DFT results

NaSnP [P63mc], electrons by r2SCAN+SOC (remark: The undoped crystal's own electrons and holes change the coefficient by 10 μV/K or more up to 10¹⁸ per cm³ at 900 K, and the second set's often at heavier doping and lower temperature too. Those values hang on the gap, and on giving electrons and holes the same relaxation time. r2SCAN usually makes a gap too narrow. HSE06 gives these bands a gap of 1.04 eV) -> maximum S²σ/τ at room temperature 14 ×10¹⁰ W/(m K² s), maximum S²σ/τ at 600 K 40 ×10¹⁰ W/(m K² s), maximum S²σ/τ at 900 K 67 ×10¹⁰ W/(m K² s)
Ho5S7 [C2/m] by r2SCAN meta-GGA -> median phonon energy weighted by contribution to the resistivity at 77 K 12 meV
C8H12FeK2N12 [R-3] by r2SCAN+rVV10 and r2SCAN -> frequency of the most intense IR-active phonon 3379 cm-1, IR intensity of the most intense mode 5302 km/mol, infrared intensity sum 18460 km/mol, ωLO,max 3643 cm-1
Ge3N4 [I-43d] by r2SCAN meta-GGA -> Ge-projected ⟨ωph⟩ 286 cm-1, N-projected ⟨ωph⟩ 618 cm-1
RbBe2PH2 [Cmcm], calculated at 600 K by r2SCAN meta-GGA -> median vg of heat-carrying phonons along the direction of lowest κ 1.9 km/s, median τ of heat-carrying phonons along the direction of lowest κ 10 ps
BaCo2(PO4)2 [R-3] by r2SCAN+U -> per-axis rms displacement of Ba atoms from equilibrium at 0 K 0.040 angstrom, per-axis rms displacement of Co atoms from equilibrium at 0 K 0.041 angstrom, per-axis rms displacement of P atoms from equilibrium at 0 K 0.039 angstrom, per-axis rms displacement of O atoms from equilibrium at 0 K 0.056 angstrom
Ir2S3 [Pbcn] by r2SCAN meta-GGA -> ε(0) 17.5
Cu2GaAlSe2S2 [C2] by r2SCAN meta-GGA -> calculated band-gap energy 1.34 eV
Zn2OS [I-42d] by r2SCAN meta-GGA -> wavenumber of the most intense Raman band 204 cm-1, area percentage of the strongest Raman peak 63, absolute Raman scattering efficiency of the strongest line 200 ×10⁻⁹ per cm per sr, total Raman scattering efficiency S 310 ×10⁻⁹ per cm per sr, Tr(ε∞)/3 5.16
wurtzite-derived Mg2SbN3 [Cmc21] by r2SCAN meta-GGA -> frequency of the most intense IR-active phonon 463 cm-1, IR intensity of the most intense mode 1204 km/mol, infrared intensity sum 5060 km/mol, ωLO,max 805 cm-1
Hg3Te2Cl2 [I213] by r2SCAN+rVV10 -> E_above_hull 0.0 meV/atom, cohesive energy (E_coh) 1.96 eV per atom, ρ 7.63 g/cm³, DFT+SOC formation energy -0.546 eV per atom [experiment: density = 7.12 g/cm³ (powder)]
La2YScS6 [P21/c], holes by r2SCAN+SOC -> thermopower S with 1e+18 carriers/cm³ at room temperature 457 μV/K, thermopower S with 1e+19 carriers/cm³ at room temperature 263 μV/K, thermopower S with 1e+20 carriers/cm³ at room temperature 103 μV/K, thermopower S with 1e+21 carriers/cm³ at room temperature 45 μV/K
BaLa2O4 [Fd-3m], calculated at 600 K by r2SCAN meta-GGA -> lattice contribution to the thermal conductivity 3.5 W m-1 K-1, isotopically pure lattice thermal conductivity 3.5 W m-1 K-1, lattice thermal conductivity at a grain size of 100 nm 2.4 W m-1 K-1, lattice thermal diffusivity αL 1.8 mm²/s, volumetric heat capacity at constant volume 1.94 MJ/(m³ K), anharmonic phonon line width in % of frequency (heat-capacity-weighted average) 6.6
CaCo2Si2 [I4/mmm] by r2SCAN meta-GGA -> Ca-projected ⟨ωph⟩ 205 cm-1, Co-projected ⟨ωph⟩ 235 cm-1, Si-projected ⟨ωph⟩ 331 cm-1
InSnMoO6 [P42nm], calculated at 600 K by r2SCAN+U -> κL along a in a single 100 nm grain 5.4 W m-1 K-1, κL along b in a single 100 nm grain 5.4 W m-1 K-1, single-grain lattice thermal conductivity κl (c axis, 100 nm grain) 5.7 W m-1 K-1
Sr2DyNbO6 [P21/c], at 300 K by r2SCAN meta-GGA -> frequency below which phonons contribute 50% of κL 61 cm-1, frequency below which phonons contribute 90% of κL 177 cm-1